Task: estimate the derived from r2SCAN, and from the RPA on the lowest face (on RPBE's orbitals, with r2SCAN's relaxation) result for CaGe [Cmcm].
Answer: ratio of shear modulus times atomic spacing to surface energy by the RPA 17.4

Task: estimate the derived from r2SCAN, and from the RPA on the lowest face (on RPBE's orbitals, with r2SCAN's relaxation) result for SrB6 [Pm-3m, cubic].
Answer: ratio of shear modulus times atomic spacing to surface energy by the RPA 11.8

Task: estimate the derived from r2SCAN, and from the RPA on the lowest face (on RPBE's orbitals, with r2SCAN's relaxation) result for CsCl-type TmCd.
Answer: ratio of shear modulus times atomic spacing to surface energy by the RPA 7.68

Task: estimate the derived from r2SCAN, and from the RPA on the lowest face (on RPBE's orbitals, with r2SCAN's relaxation) result for ThCu4Zn2 [I4/mmm, tetragonal].
Answer: ratio of shear modulus times atomic spacing to surface energy by the RPA 7.8

Task: estimate the derived from r2SCAN, and from the RPA on the lowest face (on RPBE's orbitals, with r2SCAN's relaxation) result for NbWB2 [Amm2, orthorhombic].
Answer: ratio of shear modulus times atomic spacing to surface energy by the RPA 14.8

Q: What does derived from r2SCAN, and from the RPA on the lowest face (on RPBE's orbitals, with r2SCAN's relaxation) give for Zr2Au [I4/mmm, tetragonal]?
A: The ratio of shear modulus times atomic spacing to surface energy by the RPA is 7.22.

Q: What does derived from r2SCAN, and from the RPA on the lowest face (on RPBE's orbitals, with r2SCAN's relaxation) give for Ca2CuGe [Amm2, orthorhombic]?
A: The ratio of shear modulus times atomic spacing to surface energy by the RPA is 11.8.

Task: estimate the derived from r2SCAN, and from the RPA on the lowest face (on RPBE's orbitals, with r2SCAN's relaxation) result for gamma-TiCu [P4/nmm].
Answer: ratio of shear modulus times atomic spacing to surface energy by the RPA 7.68